Hf<sub>2</sub>TiPtN in P4/mmm, #123
functional: r2SCAN
unsigned quadrupole coupling constant (QCC) of Ti: 56.1 MHz
highest Ti NQR frequency: 12.0 MHz
electric field gradient V<sub>zz</sub> at N: -0.28 ×10²¹ V/m²
N quadrupolar asymmetry parameter η<sub>Q</sub>: 0.00
unsigned quadrupole coupling constant (QCC) of N: 0.138 MHz
highest N NQR frequency: 0.104 MHz

Mg2Ir2In in Immm
functional: r2SCAN
unsigned quadrupole coupling constant (QCC) of In: 590 MHz
highest In NQR frequency: 94.5 MHz